* diffusion of O along the Σ11 (113)[1-10] symmetric tilt GB in fcc Rh: RPBE (remark: the same calculation in r2SCAN missed its lab check) energy barrier for interstitial oxygen migration parallel to [1-10] 0.57 eV, energy barrier for interstitial oxygen migration parallel to [33-2] 1.26 eV